Computed values

| Formula | Symmetry | System | Method | Remark | Extrinsic diffusion activation energy (fixed vacancy concentration) [eV] |
|---|---|---|---|---|---|
| NiAl | Pm-3m | vacancy-mediated In diffusion, on Al's site, paired with a vacancy of Al | optB86b-vdW on r2SCAN geometries | the same calculation in r2SCAN missed its lab check; an upper bound | 1.62 |